Computed values

Formula & Symmetry & Functional & Result & experiment \\
\hline
Mn₂AgS₄ & P2/m & HSE06 & theoretical energy band gap 0.00 eV & - \\
SnNi₃Mg₂ & P6₃/mmc & r²SCAN & minimum Ni–Ni interatomic distance 2.37 Å; shortest Ni–Sn distance 2.53 Å; minimum Mg–Mg interatomic distance 2.86 Å & - \\
SnIn₈Mg₂ & P4/mmm & r²SCAN & number of 5s electrons per indium atom in filled states 1.3; occupied In 5s band center relative to the Fermi level -4.96 eV; number of 5p electrons per indium atom in filled states 2.0; occupied In 5p band center relative to the Fermi level -3.46 eV; number of 5s electrons per tin atom in filled states 1.5; occupied Sn 5s band center relative to the Fermi level -6.72 eV & - \\
Fe₅Li₆O₁₂ & C2 & r2SCAN+U & average Bader charge of Li 0.90 e; average Bader charge of Fe 1.93 e; average Bader charge of O -1.25 e & - \\
FeCuP6 & C2/m & r²SCAN & ωp 2.13 eV; rms band velocity at the Fermi level 2.87 ×10⁵ m/s; product of resistivity and mean free path 33.8 ×10⁻¹⁶ Ω m²; plasma frequency along the direction where it is lowest 1.59 eV; largest principal plasma frequency 2.43 eV; figure of merit ρλ along the optimal transport axis 26.7 ×10⁻¹⁶ Ω m² & - \\
manganese aluminate (MnAl₂O₄) & Imma & r2SCAN+U & largest spin magnetic moment in an atom-centered sphere 4.14 Bohr magnetons; total energy of the lowest non-AM ordering minus that of the lowest AM ordering -4.9 meV per magnetic atom & MnAl2O4 (spinel, Fd-3m): ordered moment = 3.7 μB (for Mn, neutron diffraction) \\
Cd4SeS3 & R3m & r2SCAN+rVV10 shifted to the HSE06 gap & theoretical absorption onset energy minus bandgap 0.07 eV; direct optical absorption onset E_onset at 10 μm⁻¹ 3.23 eV; direct optical absorption coefficient α at λ = 589 nm 3.1 per μm; ideal solar cell efficiency η (thickness L = 0.5 μm, direct absorption) 25.5 % & - \\
MoTa₄S₈ & P3̄m1 & r2SCAN+rVV10 & average Bader charge of Ta 1.73 e; average Bader charge of Mo 1.03 e; average Bader charge of S -1.00 e & - \\
InZrSc₂N & P4/mmm & r²SCAN & lightness (L*) 78; redness (a*) 0.00; CIELAB b* -1; C* value in CIELAB color space 1 & - \\
cesium tetrachloromanganate(II) (Cs₂MnCl₄) & P2₁/m & r2SCAN+U+rVV10 shifted to the HSE06 gap & refractive index nb at 589 nm 1.67; RI at 589 nm (51° from the c axis) 1.67; refractive index at 589 nm in a direction 30° from the a axis 1.68 & - \\
SrRhBi & P21/m & r2SCAN+rVV10 & ωp 1.85 eV; rms band velocity at the Fermi level 3.04 ×10⁵ m/s; product of resistivity and mean free path 47.8 ×10⁻¹⁶ Ω m²; plasma frequency along the direction where it is lowest 0.64 eV; largest principal plasma frequency 3.04 eV; figure of merit ρλ along the optimal transport axis 18.8 ×10⁻¹⁶ Ω m² & - \\
Ni₂Ca₃Si₂ & Pbcm & r²SCAN & DOS at the Fermi level 0.36 per eV per atom & - \\
MoScAcO₆ & P312 & r²SCAN & scandium electric field gradient (Vzz) 0.77 ×10²¹ V/m²; quadrupole asymmetry parameter for scandium 0.00; size of the Sc NMR quadrupolar coupling CQ 4.09 MHz; Sc NQR frequency ν_NQR (highest line) 0.876 MHz; actinium electric field gradient (Vzz) -10.4 ×10²¹ V/m²; quadrupole asymmetry parameter for actinium 0.00 & - \\
Sr₂SbAs₂ & P4/mbm & r2SCAN+rVV10 & interband ε2 at 0.5 eV 26; interband ε2 at 0.75 eV 24; interband ε2 at 1 eV 31; interband ε2 at 1.25 eV 36; interband ε2 at 1.5 eV 23; interband ε2 at 2 eV 15 & - \\
IrRu₄Sc₅ & P4/mmm & r²SCAN & Sc 3d projected DOS at the Fermi level (states/eV per Sc atom) 0.37; Ru 4d projected DOS at the Fermi level (states/eV per Ru atom) 0.63; Ir 5d projected DOS at the Fermi level (states/eV per Ir atom) 0.23 & - \\
FeNiAg₂F₇ & Imma & r2SCAN+U & me*[100] 3.9 m_0; me*[010] 28 m_0 & - \\